First-principles data

Compound, Case, Method, Remark, Free-surface segregation energy from a substitutional site in bulk Mo (negative if bound) (solute on the graphene fracture surface) [eV]
Co at the coincidence interface of Mo(110) with two sheets of graphene, "one solute atom in 1.12 nm², cells matched 16:22 at the surfaces, in-plane twist 6.2°, graphene strains -0.1% and -2.6%", r²SCAN+rVV10, "not checked against measurements; an idealized interface, with no sites tried inside the graphene", 3.33